Calculated properties

Compound & Space group & System & Theory & Remark & Common logarithm of the equilibrium pair formation constant at 100 °C (pairs over the product of unbound solutes, each normalised per host atom, at infinite dilution) & Common logarithm of the equilibrium pair formation constant at 400 °C (pairs over the product of unbound solutes, each normalised per host atom, at infinite dilution) \\
\hline
molybdenum & Im-3m & interstitial O paired with Ni substituting for Mo, 108 atoms in the defect-free supercell & RPBE on rescaled r²SCAN geometries & not checked against measurements; the interaction reaches far, so further shells and periodic images may matter; only an order of magnitude, with no vibrational entropy & 13.9 & 7.9 \\
wolfram & Im-3m & O–O interstitial–interstitial complex, 108 atoms in the defect-free supercell & r2SCAN meta-GGA & not checked against measurements; the interaction reaches far, so further shells and periodic images may matter; only an order of magnitude, with no vibrational entropy & 18.9 & 10.4 \\
copper & Fm-3m & Ta_Cu–P_Cu defect pair, 108 atoms in the defect-free supercell & r2SCAN meta-GGA & not checked against measurements; only an order of magnitude, with no vibrational entropy & 5.5 & 3.5 \\
elemental ruthenium & P63/mmc & interstitial N paired with Si substituting for Ru, 96 atoms in the defect-free supercell & PBEsol on rescaled r²SCAN geometries & not checked against measurements; the interaction reaches far, so further shells and periodic images may matter; only an order of magnitude, with no vibrational entropy & 6.4 & 3.9 \\